Calculated properties

LAK on r2SCAN geometries run on a-InGaZnO (In:Ga:Zn = 10:1:1), O atom (bonded to 4 In at 2.09 to 2.22 Å), sample 4, generated by quenching, no defect introduced (remark: such values missed their lab check; a learned potential made the glass) finished: ¹⁷O quadrupole coupling C_Q (eQV_zz/h) = -2.04 MHz
LAK on r2SCAN geometries run on a-InGaZnO (In:Ga:Zn = 2:1:1), O atom (bonded to 1 In and 2 Ga; 3.89 Å from the defect) at an O vacancy holding one H (charge +1; as H on metal; the missing O was bonded to 1 In, 1 Ga and 1 Zn; nearest metals Ga at 1.8 Å, In at 2.3 Å, Zn at 2.6 Å, Ga at 3.3 Å and Zn at 3.5 Å) (remark: such values missed their lab check; a learned potential made the glass) finished: ¹⁷O quadrupole coupling C_Q (eQV_zz/h) = 4.69 MHz
DFT (r2SCAN) run on InGaZnO4 with an amorphous structure, O atom (bonded to 1 In, 1 Ga and 1 Zn; 2.81 Å from the defect) at an O vacancy (charge +2; the missing O was bonded to 1 Ga and 2 Zn; nearest metals Zn at 2.2 Å, Ga at 2.5 Å, Zn at 2.8 Å, Ga at 3.1 Å and Ga at 3.5 Å) (remark: such values missed their lab check; a learned potential made the glass) finished: ¹⁷O quadrupole coupling C_Q (eQV_zz/h) = 2.74 MHz, EFG asymmetry parameter η = 0.31
DFT (r2SCAN) run on a-InGaZnO (In:Ga:Zn = 5:1:6), O atom (of a hydroxyl; neighbours Zn at 2.05 Å (which has 4 O), In at 2.37 Å (5 O), In at 2.41 Å (6 O); H at 0.970 Å; 0.97 Å from the defect) at interstitial H (charge -1; as a hydroxyl; nearest metals Zn at 2.4 Å, Zn at 2.5 Å, In at 2.6 Å, In at 2.6 Å and In at 3.1 Å) (remark: such values missed their lab check; a learned potential made the glass; it may ionize in a larger cell; metals trap two of the electrons, and in HSE06 such forms are almost never as stable as charge +1; includes a lasting rearrangement of the glass) finished: ¹⁷O quadrupole coupling C_Q (eQV_zz/h) = -6.31 MHz, EFG asymmetry parameter η = 0.42
LAK on r2SCAN geometries run on amorphous oxide of In and Zn in the atomic ratio 1:2, O atom (bonded to 2 In and 2 Zn; 3.70 Å from the defect) at an O vacancy (charge 0; the missing O was bonded to 1 In and 3 Zn; nearest metals In at 1.9 Å, Zn at 2.0 Å, Zn at 2.5 Å, Zn at 2.6 Å and Zn at 3.3 Å) (remark: such values missed their lab check; a learned potential made the glass; the structure isn't a minimum in HSE06; includes a lasting rearrangement of the glass) finished: ¹⁷O quadrupole coupling C_Q (eQV_zz/h) = 2.76 MHz
LAK on r2SCAN geometries run on amorphous oxide of In and Zn in the atomic ratio 1:3, O atom (bonded to 2 In and 2 Zn; 3.17 Å from the defect) at interstitial H (charge -1; as a hydroxyl; nearest metals Zn at 2.6 Å, In at 2.7 Å, In at 2.8 Å, Zn at 2.9 Å and Zn at 2.9 Å) (remark: such values missed their lab check; a learned potential made the glass; it may ionize in a larger cell; metals trap two of the electrons, and in HSE06 such forms are almost never as stable as charge +1) finished: ¹⁷O quadrupole coupling C_Q (eQV_zz/h) = -1.90 MHz
LAK on r2SCAN geometries run on a-InGaZnO (In:Ga:Zn = 2:1:2), O atom (bonded to 4 In; to 3 In without the defect; 2.79 Å from the defect) at an O vacancy (charge 0; the missing O was bonded to 3 In and 1 Ga; nearest metals Ga at 1.8 Å, In at 2.0 Å, In at 2.4 Å, In at 2.5 Å and Ga at 3.5 Å) (remark: such values missed their lab check; a learned potential made the glass) finished: ¹⁷O quadrupole coupling C_Q (eQV_zz/h) = -3.28 MHz
DFT (r2SCAN) run on a-InGaZnO (In:Ga:Zn = 4:2:3), O atom (bonded to 2 In and 1 Zn; 3.03 Å from the defect) at an O vacancy (charge 0; the missing O was bonded to 1 In, 1 Ga and 1 Zn; nearest metals Ga at 1.6 Å, Zn at 1.7 Å, In at 2.3 Å, In at 3.0 Å and Zn at 3.1 Å) (remark: such values missed their lab check; a learned potential made the glass) finished: ¹⁷O quadrupole coupling C_Q (eQV_zz/h) = 5.16 MHz, EFG asymmetry parameter η = 0.32
LAK on r2SCAN geometries run on amorphous oxide of In and Ga in the atomic ratio 1:2, O atom (bonded to 1 In and 3 Ga; 3.75 Å from the defect) at an O vacancy (charge +2; the missing O was bonded to 1 In and 2 Ga; nearest metals Ga at 2.1 Å, In at 2.1 Å, Ga at 2.2 Å, Ga at 2.6 Å and Ga at 3.4 Å) (remark: such values missed their lab check; a learned potential made the glass; includes a lasting rearrangement of the glass) finished: ¹⁷O quadrupole coupling C_Q (eQV_zz/h) = -2.29 MHz
DFT (r2SCAN) run on a-InGaZnO (In:Ga:Zn = 1:3:6), O atom (bonded to 2 Ga and 1 Zn; 3.77 Å from the defect) at interstitial H (charge -1; as a hydroxyl; nearest metals Zn at 2.4 Å, Zn at 2.4 Å, Zn at 2.6 Å, Ga at 2.7 Å and Ga at 2.8 Å) (remark: such values missed their lab check; a learned potential made the glass; metals trap two of the electrons, and in HSE06 such forms are almost never as stable as charge +1; includes a lasting rearrangement of the glass) finished: ¹⁷O quadrupole coupling C_Q (eQV_zz/h) = 4.34 MHz, EFG asymmetry parameter η = 0.41
r2SCAN with semicore states run on a-InGaZnO (In:Ga:Zn = 4:1:1), O atom (bonded to 4 In at 2.12 to 2.24 Å), sample 3, generated by quenching, no defect introduced (remark: such values missed their lab check; a learned potential made the glass) finished: ¹⁷O quadrupole coupling C_Q (eQV_zz/h) = 1.70 MHz
DFT (r2SCAN) run on a-InGaZnO (In:Ga:Zn = 1:1:4), O atom (bonded to 1 In and 3 Zn; to 3 Zn without the defect; 2.53 Å from the defect) at interstitial H (charge -1; as H on metal; nearest metals Zn at 1.6 Å, Zn at 1.9 Å, Zn at 2.6 Å, Zn at 2.8 Å and Zn at 2.9 Å) (remark: such values missed their lab check; a learned potential made the glass; usually not the lowest form at this charge; includes a lasting rearrangement of the glass) finished: ¹⁷O quadrupole coupling C_Q (eQV_zz/h) = -3.03 MHz, EFG asymmetry parameter η = 0.10